DFT results

| Crystal | System | Theory | Remark | Bader charge of Ir (ground state) [e] | Bader charge of Ir (with the core hole, counting its charge) [e] |
|---|---|---|---|---|---|
| Ir(111)-(2×2) with 0.25 ML of O in fcc sites | surface Ir atom (bonded to 9 Ir, and to O of the adsorbate; 1.2 Å below the adsorbate-free surface's top heavy atom) beside intact adsorbed H2O2, adsorbate coverage of 0.98 per nm² | r²SCAN on r²SCAN+rVV10 geometries | at best metastable, as a reacted form is lower | 0.11 | -0.06 |